Computed values

DFT-r2SCAN predicts that Os₂TbSiC in Cmcm, orthorhombic has a ΔH_f of -0.6 eV/atom.